Calculated properties

bulk SiGe (F-43m) in which 3.7% of the germanium sites are occupied by indium (impurity density 8.7×10²⁰ cm⁻³), ordered alloy, periodic array of neutral dopants, at the undoped r2SCAN lattice / r²SCAN (remark: the same calculation in HSE06 missed its lab check) / Δm*_opt/m*_opt due to SOC (undoped host, rigid bands, same p) 8 %
gaseous Ru(PF3)3, name: tris(trifluorophosphine)ruthenium / binary-encounter-Bethe (BEB) theory on Hartree-Fock orbitals with an ωB97M-V threshold (remark: not checked against measurements; Hartree-Fock's electronic state may differ from DFT's; a ground state's spin is unsure) / maximum total electron ionization cross section σ_max 19.7 Å² / electron energy at the peak of the ionisation cross section 108 eV
Pt(PF3)2 adsorbed on Si-terminated PtSi(011) (axes b < a < c) / rev-vdW-DF2 / minimum adsorbate–surface Pt–Si distance 2.38 Å / shortest adsorbate-surface Pt-Pt bond length 2.88 Å / longest intra-adsorbate Pt-P bond length 2.23 Å / length of the F–P bond in the adsorbed state 1.57 Å
non-crystalline In–Ga–Zn oxide with [In]:[Ga]:[Zn] = 5:1:6, O atom (neighbours Ga at 1.80 Å (which has 3 O), Zn at 2.08 Å (5 O), Zn at 2.13 Å (4 O); 2.07 Å from the defect) at an O vacancy (charge +1; the missing O was bonded to 1 In, 1 Ga and 2 Zn; nearest metals Ga at 1.6 Å, In at 2.1 Å, Zn at 2.2 Å, Zn at 2.9 Å and Zn at 2.9 Å) / r²SCAN (remark: not checked against measurements; a learned potential made the glass; it may ionize in a larger cell; this form is never the stable one in HSE06) / ¹⁷O isotropic hyperfine coupling constant -44.3 MHz / smallest-magnitude principal value of the ¹⁷O hyperfine tensor -28.3 MHz / principal ¹⁷O hyperfine coupling constant of intermediate magnitude -28.5 MHz / ¹⁷O HFC tensor principal value of greatest magnitude -76.0 MHz
Ir(111), with a quarter layer of O in fcc hollows (2×2), F atom (bonded to Ir of the surface) of reacted CF (split into CO (with O from the slab, on Ir) and F (on Ir)), coverage 0.98 per nm² / r2SCAN ΔSCF on r2SCAN+rVV10 geometries (remark: its lab check passed, but had no case like this; other products may be lower) / BE(F 1s) relative to the Fermi edge with single-line experimental calibration 681.76 eV
an isolated pair of neutral Cl and Sc atoms, lowest electronic state found, head-on collision, by centre-of-mass energy / scalar-relativistic PBE0 (remark: not checked against measurements) / classical turning point at 1 eV 1.658 Å / classical turning point at 3 eV 1.596 Å / classical turning point at 10 eV 1.449 Å / classical turning point at 30 eV 1.235 Å / classical turning point at 100 eV 0.945 Å / classical turning point at 300 eV 0.710 Å
the reaction Co(CO)3(NO)* → Co(CO)3* + NO* on Co(0001) / RPBE//rev-vdW-DF2 (remark: this method puts whole depositions too far uphill; a ligand is bound by another atom than usual) / reaction energy relative to isolated adsorbed species, without coadsorbate interactions -0.29 eV
diamond-cubic Ge (#227), substitutional silicon atom adjacent to a substitutional nitrogen atom, at the measured lattice, charge 0, Cs symmetry, local vibrational mode: the 3rd highest of 5, mainly a stretch of Ge-Si / HSE06 / harmonic mode frequency ω (64-site supercell, Brillouin zone sampled at one point) 388 cm^-1
an isolated pair of neutral Ca and Y atoms, lowest electronic state found, relative to the separate atoms / scalar-relativistic ωB97M-V (remark: not checked against measurements) / two-body interaction energy at 0.25 Å separation 8389.1 eV / two-body interaction energy at 0.3 Å separation 5521.8 eV / two-body interaction energy at 0.35 Å separation 3853.4 eV / two-body interaction energy at 0.4 Å separation 2676.9 eV / two-body interaction energy at 0.45 Å separation 1899.9 eV / two-body interaction energy at 0.5 Å separation 1394.0 eV
Pca2₁ HfO2 with 3.12% Si on the cation sites, stress-free, one quasi-random Hf31SiO64 cell / r2SCAN+rVV10 (remark: not checked against measurements) / unit-cell edge length a 5.245 Å / unit-cell dimension along the b axis 5.002 Å / c-axis lattice parameter 5.031 Å
bare tungsten(110), reaction [I]* + Hf(NMe2)4 → NMe2* + [I]Hf(NMe2)3 (Hf(NMe2)4 = tetrakis(dimethylamido)hafnium) at a full inhibitor layer of iodoethane (bound by EtI → C2H4* + I* + ½ H2; 2.7 per nm²), 1.48 nm² cell, gas at 10 Pa / transition-state theory on rev-vdW-DF2//r2SCAN+rVV10 (remark: not checked against measurements; an unconfirmed saddle; with estimated vibrations) / log10[k(250 °C)/s⁻¹] for the adsorbed precursor state reacting -6.6
ZnTe (#216), I_Te at the (111) intrinsic stacking fault, charge +1 / HSE06 on r2SCAN geometries (remark: not checked against measurements) / dopant segregation energy at the site closest to the fault plane, taken from the side of the polar fault with the lower dopant energy, negative values meaning segregation is favored -0.010 eV
H_i in a-In-Ga-O (In:Ga = 3:1), charge +1, as a hydroxyl whose O is bonded to Ga at 1.99 Å, In at 2.24 Å, In at 2.55 Å, with the next O 2.29 Å from H / r²SCAN (remark: a learned potential made the glass; this method's wavenumbers just missed their lab check) / O-H stretching mode frequency (harmonic) 3663 cm^-1 / bond length d(O-H) 0.970 Å / Bader charge of H 0.60 e
hydroxylated m-HfO2(-111) with terminal and bridging OH coverages of 2.3 and 2.3 nm⁻², I atom (bonded to Hf of the surface; accepting an H bond from O) of reacted HI (split into I (on Hf) and H (on O)), coverage 0.76 per nm² / r2SCAN ΔSCF on r2SCAN+rVV10 geometries (remark: not checked against measurements; other products may be lower) / EB(I 3d5/2) − EB(I 3d5/2, I bonded to H in HI gas) -3.93 eV / I 3d5/2 BE shift, initial-state part (reference: I bonded to H in gas-phase HI) -1.83 eV / final-state term of ΔBE(I 3d5/2) vs. gas-phase HI (reference I bonded to H) -2.10 eV
rutile SnO2, tungsten substitutional on tin, charge +2, no free-carrier scattering, 1e20 defects/cm³ / HSE06 (partly with r2SCAN force constants) + T-matrix and Boltzmann transport (remark: the same calculation in r2SCAN missed its lab check on dopants that give free carriers; the defect's scattering is probably a little low; the change in the bonds probably reaches beyond the atoms calculated) / κL (⊥ c, 300 K) 28.5 W/mK / phonon thermal conductivity parallel to the c-axis at T = 300 K 41.3 W/mK
the gas-phase dissociation Mo(NtBu)H2 → Mo(NtBu)H + H / B2GP-PLYP-D3(BJ)//ωB97X-D3(BJ) (remark: not checked against measurements) / bond dissociation energy D_0 2.82 eV
gas-phase dissociative ionization e⁻ + LaMe2 → LaMe + CH3⁺ + 2 e⁻ / CCSD(T)//ωB97X-D3(BJ) (remark: not checked against measurements) / thermochemical threshold Eth(0 K) 12.20 eV
third transition state in the aqueous cleavage of the B-N bond of B(OH)2-NHBH2 (a cluster model of boron nitride) by water (helped by H3PO4), 3 further explicit waters, etchant at 1 mol/L, associative path; at this point: B-N breaks / B3LYP-D4/C-PCM / interatomic distance r(B-N) for the bond to the departing group 1.974 Å / imaginary frequency magnitude 270 cm^-1
H2 adsorbed on Ru(0001) precovered with 13.8 H per nm², 1.02 nm² cell / optB88-vdW//rev-vdW-DF2 (remark: the same calculation in rev-vdW-DF2 missed its lab check on clean surfaces; it may split as it lands) / weakening of adsorption relative to the clean surface (positive if weaker) 0.30 eV
two-atom system of uncharged Na and Sb in free space, lowest electronic state found, relative to the separate atoms / scalar-relativistic ωB97M-V (remark: not checked against measurements) / two-body interaction energy at 0.5 Å separation 1081.9 eV / two-body interaction energy at 0.6 Å separation 621.9 eV / two-body interaction energy at 0.7 Å separation 384.9 eV / two-body interaction energy at 0.8 Å separation 247.5 eV / two-body interaction energy at 0.9 Å separation 155.9 eV / two-body interaction energy at 1 Å separation 98.13 eV
β-Si3N4, antimony substitutional on nitrogen, charge +1, spin 1/2, on the N site with 3 Si at a mean 1.74 Å, about Cs symmetry, nucleus: N with 3 Si at 1.68 to 1.73 Å, 3.57 Å from the atom with the most spin / HSE06 (remark: this charge is never the stable one) / ¹⁴N Fermi contact hyperfine constant 8.65 MHz / nitrogen-14 anisotropic hyperfine parameter (A∥ − a)/2 1.04 MHz / ¹⁴N nuclear quadrupole coupling constant -2.11 MHz / EFG asymmetry parameter η 0.25 / atomic spin population (Voronoi partitioning) 0.026 electrons / atomic s spin population ρs (PAW sphere) 0.003 electrons
amorphous indium-gallium oxide (1:5 In:Ga), In atom (neighbours O at 2.13, 2.14, 2.14, 2.14, 2.21 and 2.33 Å; nearest metal Ga at 3.14 Å; 4.87 Å from the defect) at an O vacancy (charge +1; the missing O was bonded to 1 In and 2 Ga; nearest metals Ga at 1.7 Å, In at 1.9 Å, Ga at 2.3 Å, Ga at 3.2 Å and Ga at 3.4 Å) / LAK on r2SCAN geometries (remark: not checked against measurements; a learned potential made the glass; the isotropic part lacks core polarization; this form is never the stable one in HSE06) / isotropic part of the ¹¹⁵In hyperfine tensor 38.1 MHz / smallest-magnitude eigenvalue of the In-115 hyperfine matrix 36.0 MHz / ¹¹⁵In hyperfine coupling tensor principal component (intermediate in magnitude) 36.3 MHz / largest-magnitude principal value of the ¹¹⁵In hyperfine tensor 41.9 MHz
(110) surface of tetragonal (P42/nmc) Hf0.5Zr0.5O2, indexed on the primitive cell, with water at a chemical potential of -1.5 eV from a free molecule's energy at 0 K, lowest termination found / r2SCAN+rVV10 (remark: not checked against measurements) / water coverage 7.6 H2O per nm²
amorphous TiO2 with 4.1 OH per 100 Å² of surface, reaction O-[C3H9Si]* + HfCl4 → O-HfCl3* + [C3H9Si]Cl at a full inhibitor layer of (dimethylamino)trimethylsilane (bound by SiMe3(NMe2) + H* → SiC3H9* + C2H7N; 3.4 per nm²), less one molecule per cell,, 1.46 nm² cell, gas at 10 Pa / transition-state theory on r2SCAN+rVV10 (remark: not checked against measurements; one patch of a glass that a learned potential made; with estimated vibrations) / log10 of the net rate per site in s⁻¹ at 150 °C, ignoring competing reactions -8.4 / log10 of the net rate per site in s⁻¹ at 250 °C, ignoring competing reactions -4.3 / log10 of the net rate per site in s⁻¹ at 350 °C, ignoring competing reactions -1.7